Si3Ge3N8 (C2) / AM05 / calculated band gap 3.0 eV